Computed values

We ran LDA on Ba2Si3Ge in Imm2 (remark: doubtful: it includes the strain energy of another functional's geometry) and found that its ΔE_mix vs. P6/mmm BaSi2 and P6/mmm BaGe2 is 15.01 meV/atom.